DFT results

At the r2SCAN+rVV10 shifted to the HSE06 gap level, cubic CsPbBr3 (Pm-3m) shows a RI (long-wavelength limit) of 2.08, a high-frequency dielectric constant ε∞ of 4.34, a n(589 nm) of 2.35, an energy at which direct absorption first reaches 1 per micrometre of 2.16 eV, a calculated absorption onset energy minus bandgap of 0.03 eV and an energy at which direct absorption first reaches 10 per micrometre of 3.01 eV.

At the r2SCAN shifted to the HSE06 gap level, tetragonal AcNbO₄ (#88) shows a RI (long-wavelength limit) of 2.00, a high-frequency dielectric constant ε∞ of 4.00, a n(589 nm) of 2.04, an optical anisotropy Δn in the long-wavelength limit of 0.049, a birefringence value (Δn) at λ = 589 nm of 0.053 and a V-number of 41.

According to r2SCAN+rVV10 shifted to the HSE06 gap, cubic Cs₂I₆Ti has a RI (long-wavelength limit) of 2.29, a high-frequency dielectric constant ε∞ of 5.26, a n(589 nm) of 3.29, an energy at which direct absorption first reaches 1 per micrometre of 1.95 eV, a calculated absorption onset energy minus bandgap of 0.15 eV and an energy at which direct absorption first reaches 10 per micrometre of 2.16 eV.

At the r2SCAN+rVV10 shifted to the HSE06 gap level, BiCmTe3 (R3m) shows a RI (long-wavelength limit) of 3.77, a high-frequency dielectric constant ε∞ of 14.2, a n(589 nm) of 4.83, an optical anisotropy Δn in the long-wavelength limit of 0.239, a birefringence value (Δn) at λ = 589 nm of 0.152 and an energy at which direct absorption first reaches 1 per micrometre of 1.38 eV.

According to r2SCAN+rVV10 shifted to the HSE06 gap, monoclinic MnMo₂S₂Se₄ (#9) has a RI (long-wavelength limit) of 3.62, a high-frequency dielectric constant ε∞ of 13.1, a n(589 nm) of 4.34, an optical anisotropy Δn in the long-wavelength limit of 0.577, a birefringence value (Δn) at λ = 589 nm of 1.576 and an energy at which direct absorption first reaches 1 per micrometre of 1.16 eV.

According to r2SCAN+rVV10 shifted to the HSE06 gap, triclinic C₁₈H₁₈Cl₂F₄N₂Pd (#2) has a RI (long-wavelength limit) of 1.75, a high-frequency dielectric constant ε∞ of 3.05, a n(589 nm) of 1.79, an optical anisotropy Δn in the long-wavelength limit of 0.179, a birefringence value (Δn) at λ = 589 nm of 0.199 and a V-number of 25.

At the r2SCAN shifted to the HSE06 gap level, Ca2ZnN2 (I4/mmm) shows a RI (long-wavelength limit) of 2.37, a high-frequency dielectric constant ε∞ of 5.63, a n(589 nm) of 2.60, an optical anisotropy Δn in the long-wavelength limit of 0.486, a birefringence value (Δn) at λ = 589 nm of 0.688 and an energy at which direct absorption first reaches 1 per micrometre of 2.61 eV.

At the r2SCAN shifted to the HSE06 gap level, monoclinic BF₃Gd₂O₃ (#14) shows a RI (long-wavelength limit) of 1.68, a high-frequency dielectric constant ε∞ of 2.83, a n(589 nm) of 1.69, an optical anisotropy Δn in the long-wavelength limit of 0.026, a birefringence value (Δn) at λ = 589 nm of 0.026 and a V-number of 91.

At the r2SCAN+rVV10 shifted to the HSE06 gap level, monoclinic Bi₄MnSe₇ (#12) shows a RI (long-wavelength limit) of 3.90, a high-frequency dielectric constant ε∞ of 15.2, a n(589 nm) of 5.45, an optical anisotropy Δn in the long-wavelength limit of 0.457, a birefringence value (Δn) at λ = 589 nm of 1.442 and an energy at which direct absorption first reaches 1 per micrometre of 1.53 eV.

According to r2SCAN shifted to the HSE06 gap, monoclinic CoPSe (#14) has a RI (long-wavelength limit) of 3.99, a high-frequency dielectric constant ε∞ of 15.9, a n(589 nm) of 5.11, an optical anisotropy Δn in the long-wavelength limit of 0.229, a birefringence value (Δn) at λ = 589 nm of 0.493 and an energy at which direct absorption first reaches 1 per micrometre of 1.58 eV.

According to r2SCAN shifted to the HSE06 gap, orthorhombic K₃N₃W (#63) has a RI (long-wavelength limit) of 2.11, a high-frequency dielectric constant ε∞ of 4.47, a n(589 nm) of 2.28, an optical anisotropy Δn in the long-wavelength limit of 0.099, a birefringence value (Δn) at λ = 589 nm of 0.260 and an energy at which direct absorption first reaches 1 per micrometre of 2.61 eV.

According to r2SCAN+rVV10 shifted to the HSE06 gap, orthorhombic BaHoLiTe₃ (#63) has a RI (long-wavelength limit) of 2.64, a high-frequency dielectric constant ε∞ of 6.98, a n(589 nm) of 2.99, an optical anisotropy Δn in the long-wavelength limit of 0.087, a birefringence value (Δn) at λ = 589 nm of 0.288 and an energy at which direct absorption first reaches 1 per micrometre of 2.17 eV.

At the r2SCAN+rVV10 shifted to the HSE06 gap level, triclinic C₆H₁₀N₃O₆PZn (#2) shows a RI (long-wavelength limit) of 1.64, a high-frequency dielectric constant ε∞ of 2.70, a n(589 nm) of 1.66, an optical anisotropy Δn in the long-wavelength limit of 0.138, a birefringence value (Δn) at λ = 589 nm of 0.148 and a V-number of 49.

According to r2SCAN shifted to the HSE06 gap, monoclinic AgO₃P (#14) has a RI (long-wavelength limit) of 1.73, a high-frequency dielectric constant ε∞ of 2.99, a n(589 nm) of 1.75, an optical anisotropy Δn in the long-wavelength limit of 0.026, a birefringence value (Δn) at λ = 589 nm of 0.028 and a V-number of 54.

According to r2SCAN+rVV10 shifted to the HSE06 gap, orthorhombic Au₂CaS₄Sn (#23) has a RI (long-wavelength limit) of 2.53, a high-frequency dielectric constant ε∞ of 6.40, a n(589 nm) of 2.72, an optical anisotropy Δn in the long-wavelength limit of 0.178, a birefringence value (Δn) at λ = 589 nm of 0.189 and an energy at which direct absorption first reaches 1 per micrometre of 2.93 eV.

According to r2SCAN+rVV10 shifted to the HSE06 gap, monoclinic Cl₂O₂Sr₃ (#12) has a RI (long-wavelength limit) of 1.71, a high-frequency dielectric constant ε∞ of 2.93, a n(589 nm) of 1.74, an optical anisotropy Δn in the long-wavelength limit of 0.031, a birefringence value (Δn) at λ = 589 nm of 0.034 and a V-number of 38.

According to r2SCAN+rVV10 shifted to the HSE06 gap, hexagonal AgRbTe (#194) has a RI (long-wavelength limit) of 2.49, a high-frequency dielectric constant ε∞ of 6.19, a n(589 nm) of 2.82, an optical anisotropy Δn in the long-wavelength limit of 0.574, a birefringence value (Δn) at λ = 589 nm of 0.888 and an energy at which direct absorption first reaches 1 per micrometre of 1.41 eV.

According to r2SCAN+rVV10 shifted to the HSE06 gap, orthorhombic AuHRb (#65) has a RI (long-wavelength limit) of 2.26, a high-frequency dielectric constant ε∞ of 5.11, a n(589 nm) of 2.46, an optical anisotropy Δn in the long-wavelength limit of 0.404, a birefringence value (Δn) at λ = 589 nm of 0.588 and an energy at which direct absorption first reaches 1 per micrometre of 1.66 eV.

According to r2SCAN+U shifted to the HSE06 gap, Er2V2O7 (Fd-3m) (remark: 4f levels left out) has a RI (long-wavelength limit) of 2.29, a high-frequency dielectric constant ε∞ of 5.23, a n(589 nm) of 2.42, an energy at which direct absorption first reaches 1 per micrometre of 2.72 eV, a calculated absorption onset energy minus bandgap of 0.66 eV and an energy at which direct absorption first reaches 10 per micrometre of 2.81 eV.

At the r2SCAN shifted to the HSE06 gap level, tetragonal CuNa₃O₃ (#136) shows a RI (long-wavelength limit) of 1.99, a high-frequency dielectric constant ε∞ of 3.94, a n(589 nm) of 2.19, an optical anisotropy Δn in the long-wavelength limit of 0.512, a birefringence value (Δn) at λ = 589 nm of 0.733 and a V-number of 3.9.

According to r2SCAN+rVV10 shifted to the HSE06 gap, trigonal ClH₂K₃ (#164) has a RI (long-wavelength limit) of 1.57, a high-frequency dielectric constant ε∞ of 2.47, a n(589 nm) of 1.60, an optical anisotropy Δn in the long-wavelength limit of 0.002, a birefringence value (Δn) at λ = 589 nm of 0.001 and a V-number of 25.

According to r2SCAN+rVV10 shifted to the HSE06 gap, triclinic AlPSSe₃ (#1) has a RI (long-wavelength limit) of 2.45, a high-frequency dielectric constant ε∞ of 5.99, a n(589 nm) of 2.59, an optical anisotropy Δn in the long-wavelength limit of 0.090, a birefringence value (Δn) at λ = 589 nm of 0.097 and an energy at which direct absorption first reaches 1 per micrometre of 3.05 eV.

At the r2SCAN+rVV10 shifted to the HSE06 gap level, monoclinic AsSi shows a RI (long-wavelength limit) of 3.16, a high-frequency dielectric constant ε∞ of 9.95, a n(589 nm) of 3.59, an optical anisotropy Δn in the long-wavelength limit of 0.217, a birefringence value (Δn) at λ = 589 nm of 0.141 and an energy at which direct absorption first reaches 1 per micrometre of 2.13 eV.

According to r2SCAN+rVV10 shifted to the HSE06 gap, ZrSe2S (P21/m) has a RI (long-wavelength limit) of 2.95, a high-frequency dielectric constant ε∞ of 8.69, a n(589 nm) of 3.36, an optical anisotropy Δn in the long-wavelength limit of 0.394, a birefringence value (Δn) at λ = 589 nm of 0.630 and an energy at which direct absorption first reaches 1 per micrometre of 1.77 eV.